First-principles data

Within rev-vdW-DF2, the reaction Ta(NH2)I2* → Ta(NH2)I* + I* on N-terminated ε-TaN(10-11) is found to have a Ta-I distance in the transition state (breaking bond) of 3.31 Å, a magnitude of the transition state's imaginary frequency (rigid slab) of 35 cm-1, a net Bader charge on the adsorbate in the transition state of 0.14 e and a zero-point correction to the forward barrier of 0.00 eV.